Calculated properties

At the DFT (PBE) level, HZO (HfZrO4) (P2_1/m, no. 11) shows a shortest distance between two atoms of 2.071 Å. According to DFT (r2SCAN), Ni3Sn4 (C2/m, no. 12) has a shortest distance between two atoms of 2.533 Å. At the DFT (PBEsol) level, gold monoselenide (AuSe) (C2/m, no. 12) shows a shortest distance between two atoms of 2.451 Å. At the DFT (PBEsol) level, YSc2AlN4 (Cm, no. 8) shows a shortest distance between two atoms of 2.047 Å.